The (100) surface of Sc2Ru3Al (Cmmm) (10.8 Å film) was studied in r²SCAN, where its mean density of states in a window of roughly ±0.2 eV centred on E_F equals 0.883 states/eV per atom.
Within PBEsol+SOC, Eu2PBr (R-3m) is found to have a mean density of states in a window of roughly ±0.2 eV centred on E_F of 2.245 states/eV per atom, a max. atomic spin moment m_s of 6.520 Bohr magnetons and a maximum absolute local orbital moment of 0.355 Bohr magnetons.
Within r2SCAN+D3(BJ), Ta2Te3 (P2_1/m) is found to have a mean density of states in a window of roughly ±0.2 eV centred on E_F of 0.348 states/eV per atom.
the CoNi2Te2(110) surface (Ibam) (10.3-Å-thick slab) was studied in HSE06, where its mean density of states in a window of roughly ±0.2 eV centred on E_F equals 0.404 states/eV per atom.
Ti3Ru (Immm) was studied in HSE06, where its mean density of states in a window of roughly ±0.2 eV centred on E_F equals 0.761 states/eV per atom and its avg. Fermi velocity v_F equals 3.209 10⁵ m/s.
Within r²SCAN, the Ta3W(0001) surface (R-3m) (3.8-Å-thick slab) is found to have a mean density of states in a window of roughly ±0.2 eV centred on E_F of 0.825 states/eV per atom.
The (101) surface of Mg5Pt3 (I4/mcm) (4.7 Å film) was studied in r2SCAN+SOC (remark: doubtful), where its mean density of states in a window of roughly ±0.2 eV centred on E_F equals 0.391 states/eV per atom.
Within r²SCAN, BaCu2Al (Pmmn) is found to have a mean density of states in a window of roughly ±0.2 eV centred on E_F of 0.529 states/eV per atom.
the BaPt3(11-20) surface (R-3m) (9.1-Å-thick slab) was studied in PBEsol, where its mean density of states in a window of roughly ±0.2 eV centred on E_F equals 0.762 states/eV per atom.
Sc2Ir3Zn (P-3m1) was studied in HSE06, where its mean density of states in a window of roughly ±0.2 eV centred on E_F equals 0.259 states/eV per atom.
Within r²SCAN, the Ti3NbC2N2(11-20) surface (R3m) (6.1-Å-thick slab) is found to have a mean density of states in a window of roughly ±0.2 eV centred on E_F of 0.464 states/eV per atom.
Within PBEsol, the (11-20) surface of ErCuGe (P63mc) (4.2 Å film) (remark: doubtful) is found to have a mean density of states in a window of roughly ±0.2 eV centred on E_F of 2.576 states/eV per atom.
the Nb2NiGe2(100) surface (C2/m) (4.3-Å-thick slab) was studied in r²SCAN (remark: doubtful), where its mean density of states in a window of roughly ±0.2 eV centred on E_F equals 0.567 states/eV per atom.
Within HSE06, the Co5CuGa4(110) surface (P4/mmm) (8.0-Å-thick slab) is found to have a mean density of states in a window of roughly ±0.2 eV centred on E_F of 0.171 states/eV per atom, a spin polarization around the Fermi energy of 46.57 % and a max. atomic spin moment m_s of 1.933 Bohr magnetons.
A thin (101)-oriented layer of CaCu4Zn2 (approximately 8 Å thick, indexed in the ordered unit cell, with Au on the outermost Cu sites) was studied in SCAN+rVV10 (remark: doubtful), where its mean density of states in a window of roughly ±0.2 eV centred on E_F equals 0.313 states/eV per atom.
the Ni2AlP(010) surface (P2_1/c) (5.4-Å-thick slab) was studied in HSE06 (remark: doubtful), where its mean density of states in a window of roughly ±0.2 eV centred on E_F equals 0.267 states/eV per atom.
Ag2Al7 (P-31m) was studied in r²SCAN (remark: doubtful), where its mean density of states in a window of roughly ±0.2 eV centred on E_F equals 0.288 states/eV per atom.
the TaW3Mo4(010) surface (Immm) (4.5-Å-thick slab) was studied in HSE06, where its mean density of states in a window of roughly ±0.2 eV centred on E_F equals 0.726 states/eV per atom.
the Y4PdCu2Zn(11-20) surface (R-3m) (4.9-Å-thick slab) was studied in r²SCAN, where its mean density of states in a window of roughly ±0.2 eV centred on E_F equals 0.962 states/eV per atom.
Sc5Fe (C2/m) was studied in PBEsol, where its mean density of states in a window of roughly ±0.2 eV centred on E_F equals 1.227 states/eV per atom, its Hill shear modulus equals 34.08 GPa, its Young's modulus (Voigt–Reuss–Hill average) equals 87.08 GPa, its Poisson's ratio ν_H in the Hill approximation equals 0.277, its longitudinal sound velocity v_l (polycrystalline) equals 5.425 km/s and its v_t (polycrystal) equals 3.011 km/s.
Within PBEsol, RuRhAl2 (Fm-3m) is found to have a mean density of states in a window of roughly ±0.2 eV centred on E_F of 0.300 states/eV per atom and an avg. Fermi velocity v_F of 7.856 10⁵ m/s.
the IrNi5Zn4(101) surface (P4/mmm) (10.4-Å-thick slab) was studied in HSE06, where its mean density of states in a window of roughly ±0.2 eV centred on E_F equals 0.421 states/eV per atom.
Within r2SCAN+rVV10, the (100) surface of Co8Sn (I4/mmm) (11.3 Å film) is found to have a mean density of states in a window of roughly ±0.2 eV centred on E_F of 0.680 states/eV per atom, a spin polarization around the Fermi energy of -52.10 % and a max. atomic spin moment m_s of 2.089 Bohr magnetons.
A thin (110)-oriented layer of ScPt2In (about 7 Å thick, with tin in place of the outermost indium) was studied in HSE12s+SOC (remark: doubtful), where its mean density of states in a window of roughly ±0.2 eV centred on E_F equals 0.323 states/eV per atom.
Within TASK, MgAlB4 (P6/mmm) is found to have a mean density of states in a window of roughly ±0.2 eV centred on E_F of 0.099 states/eV per atom.
Within HSE06, a (110) film of NiAl5 (about 8 Å thick) is found to have a mean density of states in a window of roughly ±0.2 eV centred on E_F of 0.351 states/eV per atom.
Within LDA, the Mg4YAg(001) surface (Pmma) (7.6-Å-thick slab) is found to have a mean density of states in a window of roughly ±0.2 eV centred on E_F of 0.968 states/eV per atom.
Within r²SCAN, the La2AgCu(100) surface (Pmn2_1) (4.7-Å-thick slab) is found to have a mean density of states in a window of roughly ±0.2 eV centred on E_F of 1.135 states/eV per atom.
Within vdW-DF-C09, the AgCuAl(010) surface (P2_1/m) (4.4-Å-thick slab) (remark: doubtful) is found to have a mean density of states in a window of roughly ±0.2 eV centred on E_F of 0.564 states/eV per atom.
Within PBEsol, the MgNb2Ir3(110) surface (P4/mmm) (6.2-Å-thick slab) is found to have a mean density of states in a window of roughly ±0.2 eV centred on E_F of 0.739 states/eV per atom.
Within PBEsol, a thin (100)-oriented layer of V2MnPd8 (approximately 13 Å thick, indexed in the ordered unit cell, with Ni on the outermost Pd sites) (remark: doubtful: the cells may be in different spin or electronic states, so their differences needn't come from the stated change) is found to have a mean density of states in a window of roughly ±0.2 eV centred on E_F of 0.953 states/eV per atom and a spin polarization around the Fermi energy of -43.74 %.
the Y2Pt2Bi(100) surface (P4/mbm) (15.8-Å-thick slab) was studied in r2SCAN+SOC (remark: doubtful), where its mean density of states in a window of roughly ±0.2 eV centred on E_F equals 0.426 states/eV per atom.